Computed values

Formula; Symmetry; System; Theory; N–S bond length at the defect [Å]; net spin magnetic moment [μ_B]
wurtzite GaN; P63mc; S on N's site next to interstitial N, charge 0, Cs symmetry; r²SCAN; 1.647; 0